When Rb₃Ta(O₂)₄ (I4̄2m) is calculated with r²SCAN, the E_form is -1.56 eV/atom.
When nickel selenide (Ni₂Se₃) (P3̄1c) is calculated with r²SCAN, the E_form is -0.32 eV/atom.
We ran r²SCAN on Sc₂SiI₂ (R3̄m) and found that its E_form is -1.16 eV/atom.
We ran r²SCAN on copper mercury indium sulfide (CuHg₂InS₄) (I4̄2m) and found that its E_form is -0.42 eV/atom.